Calculated properties

When a freestanding (101)-oriented Hf<sub>0.5</sub>Zr<sub>0.5</sub>O<sub>2</sub> thin film 8 cation layers thick, cut from the ferroelectric orthorhombic Pca2_1 phase (polarization along c, alternating Hf and Zr planes, 3 O replaced by NH per 37 Å² cell on each surface) is calculated with HSE06 on r²SCAN+rVV10 geometries (remark: not checked against measurements; it may have no barrier to the lower form; sensitive to the arrangement of H; only metastable; the k-mesh can miss a band edge), the electron affinity (from the bulk band edge, polarization's positive face) is -0.09 eV and the electron affinity (from the bulk band edge, polarization's negative face) is 1.80 eV.
We ran HSE06 on r²SCAN+rVV10 geometries on a free-standing (-111) film of 3 cation layers cut from monoclinic (P21/c) ZrO2 (with 4 H2O taken up on each face per 44 Å² cell) (remark: not checked against measurements; some molecules are loosely bound and turn easily; sensitive to the arrangement of H; the k-mesh can miss a band edge) and found that its electron affinity (from the bulk band edge, face with the higher vacuum level) is 1.12 eV.